Simulation summary

Be (space group No. 194), biaxial ε$_∥$ = -1.6%, (0001) plane
functional: optB86b-vdW
remark: without LO-TO splitting
highest optical phonon frequency at Γ: 697 cm⁻¹

alpha-NaS (space group P-62m), +2% biaxial strain in the (0001) plane
functional: PET-OMAD-S+D3(BJ) (machine-learned potential)
strain-induced change in total energy: 3.715 meV/atom
mean biaxial stress (tension positive): 1.359 GPa